DFT results

crystal	symmetry	theory	electron mass (along b) [m_e]
CsMgScF6	Imma	r²SCAN	2.7